| formula | symmetry | case | theory | remark | result |
|---|---|---|---|---|---|
| gas-phase dissociation SiH3(StBu) → SiH3 + StBu | - | - | PBE0-D3(BJ)//ωB97X-D3(BJ) | not checked against measurements | bond dissociation energy at 0 K 3.51 eV |
| gas-phase reaction SiMe3(NH2) → SiMe3 + NH2 | - | - | a collision-limit estimate on PBE0-D3(BJ) | not checked against measurements | log10 of an upper bound on the high-pressure rate constant in s⁻¹ (200 °C) -29.8; log10 of an upper bound on the high-pressure rate constant in s⁻¹ (300 °C) -21.5; log10 of an upper bound on the high-pressure rate constant in s⁻¹ (400 °C) -15.6 |
| the reaction Ru(MeCp)* + H* → Ru* + MeCpH* on Ru(0001) | - | MeCpH: 1-methylcyclopentadiene | harmonic transition-state theory on optB88-vdW//rev-vdW-DF2 | the same calculation in rev-vdW-DF2 missed its lab check on barriers; the path may rise further; only an estimate, as no saddle converged | log10 of the forward rate constant in s⁻¹ (200 °C, per site at unit coverages) -4.5; log10 of the forward rate constant in s⁻¹ (300 °C, per site at unit coverages) -1.8; log10 of the forward rate constant in s⁻¹ (400 °C, per site at unit coverages) 0.0; log10 of the backward rate constant in s⁻¹ (300 °C, per site at unit coverages) 6.6 |
| gas-phase protolysis Ru(C2H5)Cp(CO)2 + CH3OH → Ru(CH3O)Cp(CO)2 + C2H6 | - | - | ωB97X-D3(BJ) | - | activation entropy at 298 K and 1 bar (from separated reactants, singlet path) -168.9 J/(mol K); zero-point contribution to the activation enthalpy (from separated reactants, singlet path) -10.1 kJ/mol |
| bare monoclinic ZrO2(-111) | - | etch step CH3F(g) → CH3 (on 1 O) + F (on 1 Zr) (CH3F breaking its C-F bond), 1.33 nm² cell | ωB97M-V//r²SCAN+rVV10 | not checked against measurements | activation barrier (from the adsorbed state) 1.64 eV; transition-state energy (relative to the separated reactants) 0.88 eV; reverse barrier 2.89 eV |
| the gas-phase reaction Sn(OEt)4 → SnH(OEt)3 + MeCHO | - | - | ωB97M(2)//PBE0-D3(BJ) | not checked against measurements | reaction enthalpy at 298 K 90.4 kJ/mol |
| atomic H on the β-Si$_3$N$_4$(0001) surface carrying 6.0 NH$_2$ and 6.0 NH per nm² | - | coverage of 0.67 nm⁻² | r²SCAN+rVV10 | a self-trapped state could be lower | net Bader charge on the adsorbate 0.28 e; vacuum level shift on adsorption 1.46 eV; magnitude of the adsorbate's Hirshfeld spin moment 0.11 μB |
| molybdenum monocarbide | P$\bar{6}$m2, #187 | neutral C vacancy, chemical potentials bounded by the elemental phases or spontaneous vacancy formation, competing compounds not considered | r2SCAN meta-GGA | not checked against measurements | formation energy (Mo-rich) 1.68 eV; formation energy (C-rich) 2.10 eV |
| unsaturated bond on a Ge atom bonded to three other Ge atoms, close to the interface of Al$_2$O$_3$ on Ge(001) | - | 0.6 Å into the Ge from interface 2, the lower (001) face of Ge against Al2O3, total charge +1, reaction: Ge-H + H on an anion → bare Ge + H2 | HSE06 hybrid DFT | one path at one site in one model; a doubtful saddle; no saddle lies above both ends; the path dips below its start; the reactants have a lower arrangement; not checked against measurements | forward barrier 2.11 eV |
| Si0.5Ge0.5(100)-(2×1), with one Cl on each dimer atom | - | etch step (*Ge)SiCl3 → *GeCl + SiCl2(g) (SiCl2 leaving; once the site has reacted with 2 Cl2), at the Si that starts bonded to Cl at 2.07, Cl at 2.07, Cl at 2.08, Cl at 2.69 and Ge at 2.55 Å, whose 2.07 Å bond breaks, whose 2.55 Å bond breaks, 1.22 nm² cell | r²SCAN+rVV10 | not checked against measurements; includes the strain of a crowded layer; one random arrangement of the alloy; other bonds change too | reaction energy (to the separated products, at the best site found) 1.16 eV |
| niobium vanadium silicide Nb$_4$V$_2$Si$_5$ | Ibam, #72 | DFT-r2SCAN optimised structure, c$_0$ < a$_0$ < b$_0$ | r²SCAN + Boltzmann transport with a constant mean free path | this method missed its lab check; a component's sign depends on the scattering that is assumed; the bands' parts of the mean Hall coefficient nearly cancel, so unequal scattering could change even its sign | ordinary weak-field Hall coefficient at 295 K (negative if electron-like) (field along a) -2.07 ×10⁻¹⁰ m³/C; ordinary weak-field Hall coefficient at 295 K (negative if electron-like) (field along b) -2.49 ×10⁻¹⁰ m³/C; ordinary weak-field Hall coefficient at 295 K (negative if electron-like) (field along c) 0.383 ×10⁻¹⁰ m³/C; ordinary weak-field Hall coefficient at 295 K (negative if electron-like) (averaged over directions) -1.39 ×10⁻¹⁰ m³/C |
| gas-phase reaction [InCl2(OH)]2 → 2 InCl2(OH) | - | - | a collision-limit estimate on PBE0-D3(BJ) | not checked against measurements | log10 of an upper bound on the high-pressure rate constant in s⁻¹ (200 °C) -3.2; log10 of an upper bound on the high-pressure rate constant in s⁻¹ (300 °C) 0.9; log10 of an upper bound on the high-pressure rate constant in s⁻¹ (400 °C) 3.8 |
| disilicon dinitride oxide | Cmc2$_1$, #36 | C on the N site, charge 0, spin 1/2, about C1 symmetry, nucleus: Si with 1 O at 1.63 Å, 2 N at 1.72 to 1.73 Å and 1 C at 1.80 Å, 1.8 Å from the atom with the most spin, mean of 2 alike | PBEsol on HSE06 geometries | - | net spin on the atom (in its Voronoi cell) 0.017 electrons |
| Mo(NH)I* on the Mo/N-terminated β-Mo$_2$N(001) surface | - | - | rev-vdW-DF2 | this method missed its lab check; the program warned about an electronic state | formation energy (against Mo(s), HI(g), NH3(g) and H2(g)) -1.88 eV |
| isolated neutral K–Ge diatomic system | - | lowest state found, referenced to the free atoms | scalar-relativistic PBE0 | not checked against measurements | interaction energy (0.5 Å apart) 1155.0 eV; interaction energy (0.6 Å apart) 625.2 eV; interaction energy (0.7 Å apart) 370.0 eV; interaction energy (0.8 Å apart) 235.7 eV; interaction energy (0.9 Å apart) 156.5 eV; interaction energy (1 Å apart) 105.0 eV |
| rhodium aluminide | Pm$\bar{3}$m, #221 | substitutional V on the Rh sublattice at an anti-phase boundary on (110), R = 1/2[1$\bar{1}$1], after in-plane sliding away from the ideal structure | r2SCAN meta-GGA | not checked against measurements | segregation energy (on the site nearest the fault plane, negative if bound) 0.026 eV |
| δ-Ni$_3$Sb | - | orientation-averaged, single crystal, totally diffuse boundaries (p = 0), setting with a < b | r²SCAN + a Boltzmann size-effect model | not checked against measurements; its bulk resistivity comes from a calculation that missed its lab check | square-wire resistivity at 295 K (5 nm wide) 29.9 μΩ cm; square-wire resistivity at 295 K (10 nm wide) 20.6 μΩ cm; square-wire resistivity at 295 K (20 nm wide) 16.0 μΩ cm; square-wire resistivity at 295 K (50 nm wide) 13.4 μΩ cm |
| amorphous indium zinc oxide with an atomic In:Zn ratio of 1:3 | - | O atom (bonded to 2 In and 2 Zn; 3.91 Å from the defect) at an O vacancy holding one H (charge -1; as H on metal; the missing O was bonded to 1 In and 3 Zn; nearest metals Zn at 1.5 Å, Zn at 1.7 Å, Zn at 1.8 Å, Zn at 2.6 Å and Zn at 2.9 Å) | r2SCAN meta-GGA | not checked against measurements; a learned potential made the glass; metals trap two of the electrons, and in HSE06 such forms are almost never as stable as charge +1; without the cell's charged background, about 0.2 eV higher per unit of positive charge; with the core hole its sign may differ | initial-state O 1s binding-energy shift (relative to its element's mean in the defect-free film) -0.39 eV; initial-state O 1s binding-energy shift (relative to the same atom without the defect) -0.32 eV |
| amorphous phase of In-Ga-Zn-O with 3:1:2 cation stoichiometry | - | Zn atom (neighbours O at 1.89, 1.99 and 2.06 Å; nearest metal Zn at 2.82 Å; 2.08 Å from the defect) with the most spin in its sphere at an O vacancy (charge +1; the missing O was bonded to 1 In, 1 Ga and 2 Zn; nearest metals Zn at 2.1 Å, Zn at 2.1 Å, In at 2.5 Å, Ga at 2.9 Å and Ga at 3.2 Å) | LAK on r²SCAN geometries | a learned potential made the glass; it may ionize in a larger cell; this form is never the stable one in HSE06 | net s spin on the atom (in its PAW sphere) 0.069 electrons; net p spin on the atom (in its PAW sphere) 0.053 electrons; net d spin on the atom (in its PAW sphere) -0.002 electrons |
| amorphous Al$_2$O$_3$ with 7.2 OH/nm² | - | reaction C4H12NSi* + H2O → C4H13NOSi + H* at a full inhibitor layer of bis(dimethylamino)dimethylsilane (bound by SiMe2(NMe2)2 + H* → SiC4H12N* + C2H7N; 1.8 per nm²), lateral cell area 1.11 nm², under 10 Pa of gas | transition-state theory on rev-vdW-DF2//r²SCAN+rVV10 | r2SCAN+rVV10 missed its lab check on layers' densities and losses; a higher saddle may lie on the way; one patch of a glass that a learned potential made; the slab has a lower form; with estimated vibrations | log10 of the net rate per site in s⁻¹, ignoring competing reactions (150 °C) -12.8; log10 of the net rate per site in s⁻¹, ignoring competing reactions (250 °C) -10.3; log10 of the net rate per site in s⁻¹, ignoring competing reactions (350 °C) -8.5; log10 of the net rate per site in s⁻¹, ignoring competing reactions (450 °C) -7.2 |
| O(2×1)/Mo(110) with threefold-hollow adsorption at θ_O = 0.5 | - | surface Mo atom (bonded to 2 O and 10 Mo, and to C of the adsorbate; 1.0 Å below the adsorbate-free surface's top heavy atom) beside reacted AlEt3 (split into C4H10Al (on O) and C2H5 (on Mo)), surface coverage 0.89 nm⁻² | RPBE ΔSCF on r²SCAN+rVV10 geometries | its lab check passed, but had no case like this; other products may be lower | core-level Mo 3d5/2 binding energy (from the Fermi level, calibrated to one measured line) 228.33 eV; core-level Mo 3d5/2 binding-energy shift (relative to the substrate's own line) 0.43 eV |
| SiH$_2$I* → SiHI* + H* on the Si-terminated Mo$_3$Si(110) surface | - | - | RPBE//rev-vdW-DF2 | not checked against measurements | reaction energy (each species adsorbed separately) 0.08 eV |
| aqueous [MoOF6]²⁻ | - | pentagonal bipyramidal, singlet | ωB97M-V/SMD//B3LYP-D4 with no outer waters | - | HOMO energy -11.119 eV; LUMO energy (may be a diffuse state) -0.121 eV; continuum solvation energy -832.3 kJ/mol; dipole moment (about the center of mass) 2.33 D |
| gaseous ZnH2 | - | name: zinc dihydride | CCSD(T)//ωB97X-D3(BJ) | not checked against measurements | vertical ionization energy 10.80 eV; adiabatic ionization energy 10.62 eV |
| SiH$_4$ adsorbed on the clean Al(111) surface | - | associative (non-dissociative) adsorption at 0.91 nm⁻² | r²SCAN+rVV10 | - | shortest nonbonded distance from adsorbate H to surface Al 3.28 Å; largest change in Si-H bond length on adsorption 0.003 Å |
| amorphous SiO$_2$ with 4.1 OH/nm² | - | reaction O-[C3H9Si]* + Ru(EtCp)(dmpd) → O-Ru(EtCp)* + [C3H9Si]dmpd (Ru(EtCp)(dmpd) = (2,4-dimethylpentadienyl)(ethylcyclopentadienyl)ruthenium) at a full inhibitor layer of (dimethylamino)trimethylsilane (bound by SiMe3(NMe2) + H* → SiC3H9* + C2H7N; 2.8 per nm²), less one molecule per cell,, 1.45 nm² of surface per supercell | r²SCAN+rVV10 | not checked against measurements; one patch of a glass that a learned potential made; the slab has a lower form | reaction energy (from the separated reactants to the adsorbed products) 1.84 eV |
| amorphous phase of In-Ga-Zn-O with 4:2:3 cation stoichiometry | - | O atom (bonded to 1 In and 2 Ga; 2.47 Å from the defect) at interstitial H (charge -1; as H on metal; nearest metals In at 1.9 Å, Ga at 2.0 Å, Ga at 2.1 Å, Ga at 2.8 Å and Zn at 3.4 Å) | r2SCAN meta-GGA | not checked against measurements; a learned potential made the glass; usually not the lowest form at this charge; without the cell's charged background, about 0.2 eV higher per unit of positive charge; with the core hole its sign may differ | initial-state O 1s binding-energy shift (relative to its element's mean in the defect-free film) -0.33 eV; initial-state O 1s binding-energy shift (relative to the same atom without the defect) -0.13 eV |
| Si at the Σ5 (210)/[001] symmetric tilt GB in body-centred cubic W | - | X_W substitutional at the GB, distance to GB plane 0.3 Å, one X atom per 0.90 nm² | r2SCAN meta-GGA | this method missed its lab check | segregation energy from a substitutional site in bulk W (negative if bound) -2.20 eV |
| the aqueous oxidation of the Ge-Ge bond of GeH2F-GeH3 (a cluster model of germanium) by H2O2 | - | 3 further explicit waters, etchant at 1 mol/L, multistep oxidation | ωB97M-V/C-PCM//B3LYP-D4 | this method missed its lab check; the change with temperature is unreliable; ωB97M-V's barriers for Ge and SiGe are far above those from measured etch rates | log10 of the Eyring rate per bond in s⁻¹ (80 °C, 1 mol/L of etchant) -7.8 |
| the gas-phase ligand exchange AlCl3 + SiH2I2 → AlCl2I + SiH2ClI | - | - | PW6B95-D3(BJ)//ωB97X-D3(BJ) | not checked against measurements | reaction enthalpy at 298 K -1.4 kJ/mol |
| m-hafnium oxide | - | Bi on the Hf site, total magnetic moment 0 μB for q = +1 and 1 μB for q = 0 | r2SCAN meta-GGA | one charge is never the lowest (negative U); such values missed their lab check | relaxation energy (charge +1, from the geometry of charge 0) 0.91 eV; Huang Rhys factor (charge +1, from the geometry of charge 0) 16; effective phonon energy (charge +1, along the +1/0 configuration coordinate) 51 meV; relaxation energy (charge 0, from the geometry of charge +1) 1.02 eV; Huang Rhys factor (charge 0, from the geometry of charge +1) 18; effective phonon energy (charge 0, along the +1/0 configuration coordinate) 50 meV |
| gaseous Si(CH2SiMe3)F3 | - | name: trifluoro(trimethylsilylmethyl)silane | B2GP-PLYP-D3(BJ)//ωB97X-D3(BJ) | the ion is at best metastable; a dipole-bound anion wouldn't show in this basis | adiabatic electron affinity -0.91 eV |